Calculated properties

We ran r2SCAN+rVV10 on a top Y atom (originally bonded to 8 F) carrying 1 NMe2 (the surface has 1 F fewer) on YF3(010) facet (lateral cell area of 1.66 nm²) and found that its net Bader charge on the Y atom is 2.38 e, its summed ligand Bader charge is -0.66 e, its Y atom outward displacement is 0.04 Å, its shortest bond length between the Y atom and the surface is 2.24 Å and its remaining back-bond count of the Y atom to the surface is 7.